[r2SCAN] Al4InZn3Ca2 (space group P-4m2, No. 115): interband ε2 (0.5 eV) = 22, interband ε2 (0.75 eV) = 24, interband ε2 (1 eV) = 24, interband ε2 (1.25 eV) = 17, interband ε2 (1.5 eV) = 23, interband ε2 (2 eV) = 27
[r2SCAN] SnRh2Ca8 (space group C2/m, No. 12): resistivity times mean free path along worst axis = 44.3 ×10⁻¹⁶ Ω m²
[r²SCAN+U+rVV10] Na3Tl3CrBr8 (space group C2/m): calculated least direct gap = 1.37 eV, calculated band gap with spin-orbit coupling = 1.28 eV
[r²SCAN+rVV10] C20H12FeN8Pt (space group P-1, No. 2): hole mass (at 10° from [1−10]) = 1.8 m_e, hole mass (at 10° from [110]) = 2.2 m_e
[r2SCAN] Li6Sb2S7 (space group C2/m): plasma frequency = 1.44 eV, rms Fermi velocity = 5.12 ×10⁵ m/s, resistivity times mean free path = 124 ×10⁻¹⁶ Ω m², lowest plasma frequency = 0.80 eV, highest plasma frequency = 2.16 eV, resistivity times mean free path along best axis = 57.2 ×10⁻¹⁶ Ω m²
[r2SCAN] Cs2Np2PO4F7 (space group P21/c, No. 14): magnetisation = 0.27 T
[HSE06] CaRhIrO6 (space group P-31c): calculated band gap = 0.85 eV
[r2SCAN] Pt6NiTi (space group P4/mmm, No. 123): net magnetic moment = 0.00 μB per atom
[r²SCAN+rVV10] dithallium tritelluride (space group Cc, No. 9): shear modulus = 7.8 GPa, Young's modulus = 20.9 GPa, Poisson ratio = 0.34, density = 7.53 g/cm³, hydrostatic bulk modulus = 22.1 GPa, universal anisotropy index = 0.64 [experimental value: density = 7.988 g/cm³ (monoclinic, X-ray density, X-ray diffraction)]
[r²SCAN+rVV10] ScCuTlSe3 (space group P21/m, No. 11): reflectance (450 nm) = 30 %, reflectance (550 nm) = 25 %, reflectance (633 nm) = 22 %, reflectance (650 nm) = 21 %
[r²SCAN+rVV10] CoGeTe3 (space group R-3, No. 148): hole mass (in the ab plane) = 1.6 m_e, hole mass (along c) = 0.32 m_e
[r2SCAN] Sr2MgCu2 (space group Immm): quadrupole coupling size (Mg) = 5.05 MHz, highest NQR line (Mg) = 1.41 MHz, field gradient Vzz (Cu) = -3.00 ×10²¹ V/m², field gradient's asymmetry (Cu) = 0.97, quadrupole coupling size (Cu) = 15.9 MHz, highest NQR line (Cu) = 9.13 MHz
[r2SCAN] MoMg3N3 (space group Cmcm, No. 63): electron density of states mass = 0.41 m_e, effective density of conduction states at 300 K = 6.7e+18 per cm³, distance to the next conduction band of its spin = 0.38 eV, hole mass = 0.27 m_e, hole density of states mass = 1.6 m_e, effective density of valence states at 300 K = 5.2e+19 per cm³
[r²SCAN+U+rVV10] MnKBr2F (space group P4/mmm, No. 123): Neel temperature = 89 K, mean field temperature = 133 K, Curie Weiss temperature = -159 K, magnon bandwidth = 14 meV, fastest magnon speed = 7.3 km/s, slowest magnon speed = 3.5 km/s
[r2SCAN] VTiCAs (space group P63mc, No. 186): states at the Fermi level = 0.20 per eV per atom
[r2SCAN] Cd2CN2F2 (space group C2/m, No. 12): mean electron effective mass = 0.66 electron masses
[r2SCAN] Ni2LaGe (space group R-3m, No. 166): states at the Fermi level per eV per atom of its element (La 5d) = 0.67, states at the Fermi level per eV per atom of its element (La 4f) = 0.062, states at the Fermi level per eV per atom of its element (Ni 3d) = 0.52, states at the Fermi level per eV per atom of its element (Ge 4s) = 0.018, states at the Fermi level per eV per atom of its element (Ge 4p) = 0.38
[r²SCAN+SOC] C11H14N4O9Zn (space group P-1, No. 2): valence spin splitting = 0.00 meV, valence spin splitting coefficient α = 0.00 eV Å, conduction spin splitting = 0.00 meV, conduction spin splitting coefficient α = 0.00 eV Å
[r2SCAN] Zr3WFe8 (space group R3m): net magnetic moment = 1.38 μB per atom
[r2SCAN] RuScP (space group Pnma, No. 62): absorption of a small sphere in water (400 to 700 nm) = 12 μm²/μm³, absorption of a small sphere in water (700 to 1350 nm) = 4.3 μm²/μm³
[r2SCAN] Chevrel-phase Mo6TlS8: nearest neighbours (Mo–S) = 2.38 Å, nearest neighbours (Tl–S) = 2.91 Å
[r2SCAN] Cu6BaTe6S (space group P2, No. 3): shear modulus = 26.7 GPa, Young's modulus = 68.8 GPa, Poisson ratio = 0.29, density = 6.56 g/cm³, hydrostatic bulk modulus = 54.4 GPa, universal anisotropy index = 0.17
[r²SCAN+rVV10] PbTe3 (space group Im-3m, No. 229): nearest neighbours (Pb–Te) = 3.21 Å
[r²SCAN shifted to the HSE06 gap] AlGa2BiS6 (space group C2/c, No. 15): refractive index at long wavelengths = 2.58, electronic permittivity = 6.64, refractive index at 589 nm = 2.79, birefringence at long wavelengths = 0.208, birefringence at 589 nm = 0.243, onset of direct absorption at 1 per μm = 2.80 eV